{"formula": "Y4GeSiTe2", "sg": "No. 10", "xc": "r2SCAN+rVV10", "heat of formation [eV per atom]": -1.37}
{"formula": "Fe9Mo2Hf", "sg": "No. 166", "xc": "r2SCAN", "heat of formation [eV per atom]": 0.07}
{"formula": "PuNpK2Br8", "sg": "No. 2", "xc": "r2SCAN+rVV10", "heat of formation [eV per atom]": -1.90}
{"formula": "CoMg2La", "sg": "No. 63", "xc": "r2SCAN", "heat of formation [eV per atom]": 0.01}
{"formula": "C12H7Br2N", "sg": "No. 4", "xc": "r2SCAN+rVV10", "heat of formation [eV per atom]": 0.02}
{"formula": "Hf3RhN", "sg": "Cmcm", "xc": "r2SCAN", "heat of formation [eV per atom]": -1.23}
{"formula": "Sn2BaP2", "sg": "No. 166", "xc": "r2SCAN+rVV10", "heat of formation [eV per atom]": -0.61}
{"formula": "Ga3RuLa6", "sg": "No. 14", "xc": "r2SCAN", "heat of formation [eV per atom]": -0.43}
{"formula": "KNF6", "sg": "No. 166", "xc": "r2SCAN", "heat of formation [eV per atom]": -0.80}
{"formula": "Cu3Ni2Y2", "sg": "No. 12", "xc": "r2SCAN", "heat of formation [eV per atom]": -0.23}
{"formula": "MnAuZn3", "sg": "Cmcm", "xc": "r2SCAN", "heat of formation [eV per atom]": -0.15}
{"formula": "Na4SeS", "sg": "No. 123", "xc": "r2SCAN", "heat of formation [eV per atom]": -1.27}
{"formula": "GaAgAu2", "sg": "No. 14", "xc": "r2SCAN", "heat of formation [eV per atom]": -0.09}
{"formula": "In2TbTlCl6", "sg": "No. 146", "xc": "r2SCAN+rVV10", "heat of formation [eV per atom]": -1.70}
{"formula": "Ni2Mn", "sg": "No. 62", "xc": "r2SCAN", "heat of formation [eV per atom]": -0.18}
{"formula": "Pd3NiCo", "sg": "No. 11", "xc": "r2SCAN", "heat of formation [eV per atom]": 0.01}